- InGaZnO4 in the amorphous state, Ga atom (bonded to 4 O; 3.29 Å from the defect) at an O vacancy (charge 0; the missing O was bonded to 2 In, 1 Ga and 1 Zn; nearest metals In at 1.8 Å, Zn at 1.9 Å, Ga at 2.2 Å, In at 2.7 Å and Zn at 3.2 Å): r²SCAN (remark: such values missed their lab check; a learned potential made the glass) quadrupole coupling C_Q of ⁷¹Ga 21.0 MHz, field-gradient asymmetry η 0.26
- AlMe2(OiPr) adsorbed on bare monoclinic ZrO2(-111), molecularly adsorbed at 0.75 per nm²: rev-vdW-DF2//r2SCAN+rVV10 (remark: not checked against measurements; counts from the monomer, though the vapour can be largely dimers) adsorption energy (negative if bound) -2.90 eV
- surface-fluorinated wurtzite ZnO(0001) bearing 5.6 × 10¹⁴ bridging F/cm², after adsorption of 3.7 × 10¹⁴ HF molecules/cm², surface area of 1.08 nm² per cell: r2SCAN+rVV10 (remark: a rebuilt layer, which a real surface needn't reach; from a provisional projection; the polar slab has an unscreened field) mean ICOHP of the intact back bonds to F, O before the modification (surface Zn bonded to 1 F of the added atoms) -1.84 eV, mean ICOHP of the intact back bonds to F, O after the modification (surface Zn bonded to 1 F of the added atoms) -1.84 eV
- Si4O5N2 on Si(001), O atom (bonded to 2 Si at 1.62 to 1.66 Å with an angle of 121°; 3.3 Å from the defect's centre; 1.8 Å into the Si from the interface) at a Si dangling bond (backed by three Si, a model of the Pb1 centre) (charge +1; 1.4 Å into the Si from the interface) in a stack: HSE06 ΔSCF (remark: atoms' shifts narrowly missed their lab check; one small model of the interface) core-level O 1s binding-energy shift (relative to the same atom without the defect) 0.51 eV
- H at an interstitial site in amorphous In-Ga-Zn oxide (In:Ga:Zn = 3:1:2 at. ratio), in charge state +1, bonded as H–O(In)2 with O–In distances 2.11, 2.14 Å, next O 1.72 Å from H: r²SCAN (remark: a learned potential made the glass; this method's wavenumbers just missed their lab check) harmonic O-H stretch wavenumber 3270 cm-1, O-H bond length 0.988 Å, Bader charge of H 0.60 e
- SiO2/4H-SiC(1-100) interface, O atom (bonded to 2 Si at 1.63 to 1.64 Å with an angle of 125°; 3.0 Å from the defect's centre; 2.8 Å into the amorphous SiO2 from the interface) at a Si dangling bond (backed by three C) with added F (charge 0; 0.3 Å into the amorphous SiO2 from the interface) in a stack: r2SCAN ΔSCF on HSE06 geometries (remark: atoms' shifts narrowly missed their lab check; one small model of the interface) core-level O 1s binding-energy shift (relative to the mean line inside the amorphous SiO2 without the defect) -0.36 eV
- gaseous Mg(O2CH)2⁻, doublet, anion of: bis(formato)magnesium: ωB97X-D3(BJ) (remark: the ion is at best metastable) zero-point energy 1.272 eV
- H-saturated Si(100)-2×1 (two H per dimer, one on each Si), band of the bend of CH bonded to two C and Ru (mixed with the C-C stretch of CH bonded to two C and Ru; the 4th highest in wavenumber of 6 such; 2 modes per cell) at the reacting site after the step Si-H* + RuCp2 → Si-Ru(C5H5)* + CpH, in-plane cell area of 1.2 nm²: GGA-PBEsol (remark: not checked against measurements; the product may have lower forms; rough, from few k-points) infrared intensity (per cell, summed over both in-plane directions) 21 km/mol
- CoSi2 (Fm-3m), free-standing 3.07 nm thick (111) film, 30 atomic layers, both faces Si-terminated and cut 0.77 Å above the next Co layer, with 8.2 H atoms/nm² adsorbed in an ordered layer on the top face, 300 K, current along [1-21]: r²SCAN (remark: not checked against measurements) ballistic conductance per width (Fermi level shifted by -0.2 eV) 29.5 G₀/nm, ballistic conductance per width (Fermi level shifted by -0.1 eV) 28.3 G₀/nm, ballistic conductance per width (Fermi level shifted by +0.1 eV) 27.1 G₀/nm, ballistic conductance per width (Fermi level shifted by +0.2 eV) 25.6 G₀/nm
- Si-N bond breaking by HF (aqueous, SiO_xN_y cluster model Si(OSiH3)3-NHSiH3), associative attack at 1 molar etchant, with 3 more water molecules included explicitly: ωB97M-V/SMD//B3LYP-D4 (remark: this method missed its lab check) Gibbs energy of the product complex relative to the separated reactants (25 °C) -10.7 kJ/mol
- AsSiTa (P4/nmm), r2SCAN-relaxed structure: LAK mean Fermi velocity 4.92 ×10⁵ m/s
- EtSH adsorbed on bare hexagonal La2O3(0001), coverage 0.83 per nm², reacted: split into C2H5S (on La) and H (on O), 1 S-H bond opened: HSE06-D3//r2SCAN+rVV10 (remark: not checked against measurements; other products may be lower) reactive adsorption energy from the gas (negative if exothermic) -1.58 eV
- AlCl3 on unpassivated IrO2(110), molecularly adsorbed at 0.83 per nm²: rev-vdW-DF2 (remark: the same calculation in r2SCAN+rVV10 missed its lab check; partly dissociated, with a bond stretched by over 18%; the thin slab distorts; counts from the monomer, though the vapour can be largely dimers) adsorption energy (negative if bound) -3.77 eV
- an N vacancy near the interface of pseudomorphic Al0.25Ga0.75N on GaN(0001), 1.6 Å into the Al0.25Ga0.75N from interface 2, the N face, (000-1), of GaN against Al0.25Ga0.75N, at a site bonded to 1 Al + 3 Ga: HSE (remark: one site in one model; shallow levels aren't counted) stable charge with the Fermi level at the VBM of GaN 3 e, stable charge with the Fermi level at the CBM of GaN 0.00 e
- gaseous SiBr3I, name: tribromoiodosilane: ωB97X-D3(BJ) Si-Br distance (center to ligand) 2.185 Å, Si-I distance 2.389 Å, Br-Si-Br angle 109 degrees, Br-Si-I angle 110 degrees
- Si-substituted Pca2₁ Hf0.5Zr0.5O2, 6.25% of cation sites, (001)-oriented film at -2% biaxial strain, single Hf15Zr15Si2O64 special quasirandom structure: LDA (remark: not checked against measurements) mean static permittivity (at fixed strain) 24.3, static permittivity normal to the film (at fixed strain) 28.8, mean optical permittivity 5.25, static permittivity along the long axis a (at fixed strain) 18.8, static permittivity along b (at fixed strain) 25.2, static permittivity along the polar axis c (at fixed strain) 28.8